We ran DFT-PBEsol on SrPd₄In in F4̄3m and found that its DOS near E_F (about ±0.4 eV) is 0.441 states/eV per atom.
We ran DFT-HSE06 on pyrochlore In₂Si₂O₇ and found that its calculated maximum gap around the Fermi energy is 3.735 eV and its calculated highest occupied to lowest unoccupied eigenvalue gap is 3.735 eV.
When a Te dopant on an I site (Te_I) (site 3 of 3) in Ba₄PI₅ in P1̄ (1-in-15 replacement) is calculated with r²SCAN+D3(BJ), the total spin moment per cell is 1 μB and the maximum spin magnetic moment on a single atom is 0.714 μB.
We ran DFT-r2SCAN on Ba₃Al₂Bi₄ in C2/m and found that its calculated density is 6.495 g cm⁻³, its nearest-neighbor distance averaged over all atoms is 2.992 Å, its unit cell dimension a is 15.84 Å, its unit-cell edge length b is 4.708 Å, its unit cell dimension c is 10.64 Å and its conventional unit-cell parameter β is 123.0 °.
We ran rVV10 on a N dopant on a Se site (N_Se) (next to 2 Pd and 1 Sn) in PdSnSe₄ in C2/m (1-in-24 replacement) and found that its ΔE_sub is 3.19 eV.
When Ni₃Fe₂Co in P1 is calculated with BEEF-vdW, the DOS near E_F (about ±0.4 eV) is 0.981 states/eV per atom, the spin polarization near the Fermi level is -63.45 % and the maximum spin magnetic moment on a single atom is 2.698 μB.
When Rb6BiAsS8 in P-43m is calculated with DFT-PBEsol, the E_form is -0.81 eV/atom.
When Ca₃Mg₄La in P4/mmm is calculated with MACE-MPA-0 (machine-learned potential), the lowest zone-center optical phonon frequency (negative if imaginary) is 56.92 cm⁻¹.
We ran TM on a neutral native Mo interstitial (Moᵢ) in TlMo₂O₂Cl₇ in P1̄ (24-atom supercell, referenced to the pure elements) (remark: doubtful: it includes the strain energy of another functional's geometry) and found that its formation energy is 1.91 eV.
When the (1 0 0) surface of YScSi in I4/mmm (film 6.3 angstroms in thickness) is calculated with DFT-r2SCAN, the surface energy γ is 1.44 J m-2.
We ran MS-B86bl on LaCu₂Zn₄ in I4/mmm (remark: doubtful: it includes the strain energy of another functional's geometry) and found that its E_form is -0.21 eV/atom.
We ran DFT-HSE06 on the (1 1 0) surface of BeCdSe₂ in I4̄2d (film 8.0 angstroms in thickness) and found that its nearest-neighbor distance averaged over all atoms is 2.292 Å, its separation of the film's two opposite outermost atomic planes is 6.790 Å and its shortest interatomic distance is 2.142 Å.
When the neutral Zn vacancy (V_Zn) (site 1 of 5) in HgZn₅SeTe₅ in Cm (supercell of 36 atoms) is calculated with DFT-r2SCAN, the avg. 1NN radial relaxation around the defect (+ outward, − inward) is -0.157 Å and the displacement d_max of the most displaced host atom is 0.315 Å.
When BaMg₆Ag₃Au in P6̄m2 is calculated with DFT-r2SCAN, the average volume per atom is 22.4 Å³/atom.
We ran DFT-r2SCAN on a neutral Au antisite on the Ca site (Au_Ca) in ordered Ba₀.₅Ca₀.₅Au in Fm3̄m (32-atom supercell, referenced to the pure elements) and found that its formation energy is 0.49 eV.
When a neutral Pd vacancy (13-fold site) in Pd4GaAl3 in R3 (32-atom cell, from the pure elements) is calculated with r²SCAN+rVV10+SOC (remark: doubtful: it includes the strain energy of another functional's geometry), the formation energy is 2.29 eV.